First-principles data

aqueous equilibrium [VO2(OH)2]⁻ + C6H6O2 ⇌ [VO(C6H4O2)(OH)2(H2O)]⁻, ligand, in any protonation state: catecholate / PBE0-D3(BJ)/SMD//B3LYP-D4 with no outer waters (remark: not checked against measurements, and ωB97M-V/SMD's mean absolute error on binding constants is 9.3 log units) / base-10 logarithm of the equilibrium constant at 25 °C -3.3
substitution step from [Pt(OH)4(H2O)2] + C2H3N3 to [Pt(C2H3N3)(OH)4(H2O)] + H2O in water, ligand, in any protonation state: 1,2,4-triazole / ωB97M-V/C-PCM//B3LYP-D4 with no outer waters (remark: not checked against measurements, and ωB97M-V/SMD's mean absolute error on binding constants is 9.3 log units) / base-10 logarithm of the equilibrium constant at 25 °C 9.1
reaction [TiO(C2H5NO2)(H2O)4]²⁺ + C2H5NO2 ⇌ [TiO(C2H5NO2)2(H2O)3]²⁺ + H2O in aqueous solution, ligand, in any protonation state: glycinate / PBE0-D3(BJ)/SMD//B3LYP-D4 with 12 explicit outer waters (remark: not checked against measurements, and ωB97M-V/SMD's mean absolute error on binding constants is 2.5 log units) / base-10 logarithm of the equilibrium constant at 25 °C -0.1
the aqueous equilibrium [TaO(OH)4(H2O)]⁻ + C2H6O2 ⇌ [Ta(C2H4O2)(OH)4]⁻ + 2 H2O, ligand, in any protonation state: ethylene glycol / r²SCAN-D4/SMD//B3LYP-D4 with no outer waters (remark: not checked against measurements, and ωB97M-V/SMD's mean absolute error on binding constants is 9.3 log units) / base-10 logarithm of the equilibrium constant at 25 °C 5.2
the aqueous equilibrium [Hf(OH)6]²⁻ + C7H6O3 ⇌ [Hf(C7H4O3)(OH)4]²⁻ + 2 H2O, ligand, in any protonation state: salicylate / ωB97M-V/C-PCM//B3LYP-D4 with no outer waters (remark: not checked against measurements, and ωB97M-V/SMD's mean absolute error on binding constants is 9.3 log units) / base-10 logarithm of the equilibrium constant at 25 °C 17.2
substitution step from [TaO(OH)3(H2O)2] + C5H9NO4 to [Ta(C5H8NO4)(OH)4(H2O)] + H2O in water, ligand, in any protonation state: L-glutamate / r²SCAN-D4/SMD//B3LYP-D4 with 12 explicit outer waters (remark: not checked against measurements, and ωB97M-V/SMD's mean absolute error on binding constants is 2.5 log units) / base-10 logarithm of the equilibrium constant at 25 °C 1.0
aqueous equilibrium [WO3(OH)]⁻ + C7H6O3 ⇌ [WO2(C7H4O3)(OH)(H2O)]⁻, ligand, in any protonation state: salicylate / ωB97M-V/SMD//B3LYP-D4 with 12 explicit outer waters plus a DLPNO-CCSD(T) correction found without them (remark: not checked against measurements, and ωB97M-V/SMD's mean absolute error on binding constants is 2.5 log units) / base-10 logarithm of the equilibrium constant at 25 °C 5.1
ligand exchange between [Ge(C6H4O2)(OH)3]⁻ and C6H6O2 yielding [Ge(C6H4O2)2(OH)(H2O)]⁻ and H2O in aqueous solution, ligand, in any protonation state: catecholate / ωB97M-V/C-PCM//B3LYP-D4 with no outer waters (remark: not checked against measurements, and ωB97M-V/SMD's mean absolute error on binding constants is 9.3 log units) / base-10 logarithm of the equilibrium constant at 25 °C 1.5
substitution step from [Ge(OH)4] + C4H6O5 to [Ge(C4H5O5)(OH)3] + H2O in water, ligand, in any protonation state: L-malate / ωB97M-V/C-PCM//B3LYP-D4 with no outer waters (remark: not checked against measurements, and ωB97M-V/SMD's mean absolute error on binding constants is 9.3 log units) / base-10 logarithm of the equilibrium constant at 25 °C -2.3
reaction of [Ge(C2O4)(OH)4]²⁻ with C2H2O4 in water to give [Ge(C2O4)2(OH)2]²⁻ plus 2 H2O, ligand, in any protonation state: oxalate / r²SCAN-D4/SMD//B3LYP-D4 with no outer waters (remark: not checked against measurements, and ωB97M-V/SMD's mean absolute error on binding constants is 9.3 log units) / base-10 logarithm of the equilibrium constant at 25 °C 16.7
Pt(OH)4(H2O)2 + C2H7NO = Pt(C2H6NO)(OH)3(H2O) + 2 H2O (aqueous), ligand, in any protonation state: ethanolamine / ωB97M-V/SMD//B3LYP-D4 with 12 explicit outer waters (remark: not checked against measurements, and ωB97M-V/SMD's mean absolute error on binding constants is 2.5 log units) / base-10 logarithm of the equilibrium constant at 25 °C 13.5 / standard Gibbs free energy change for the reaction at 25 °C -76.9 kJ mol⁻¹
reaction [Zr(OH)2(H2O)6]²⁺ + C6H6O3 ⇌ [Zr(C6H5O3)(OH)(H2O)4]²⁺ + 3 H2O in aqueous solution, ligand, in any protonation state: maltolate / PBE0-D3(BJ)/SMD//B3LYP-D4 with 12 explicit outer waters (remark: not checked against measurements, and ωB97M-V/SMD's mean absolute error on binding constants is 2.5 log units) / base-10 logarithm of the equilibrium constant at 25 °C 11.5